First-principles data

Task: estimate the r²SCAN+rVV10//rev-vdW-DF2 result for the reaction HCOOH* → COOH* + H* on Ru(10-15) precovered with 1.2 dmpd per nm² (1.69 nm² cell, dmpd: 2,4-dimethylpentadienyl) (remark: the same calculation in rev-vdW-DF2 missed its lab check on clean surfaces' barriers; any barrier to entering the layer is left out).
Answer: transition-state energy relative to the gas-phase reactant -1.02 eV

Q: What does optB88-vdW//rev-vdW-DF2 give for the dissociation of adsorbed MoOCl4 into adsorbed MoCl4 and O on CH3-precovered Mo(321) (7.2 CH3 per nm²) (A = 1.11 nm²) (remark: the same calculation in rev-vdW-DF2 missed its lab check on clean surfaces' barriers; the barrier may be too high, as the path starts above the reactants' lowest state; the layer rearranges into a higher form than its reference, and a lower one may exist; the search may have missed a lower arrangement of the layer; any barrier to entering the layer is left out)?
A: The transition-state energy relative to the gas-phase reactant is -1.54 eV.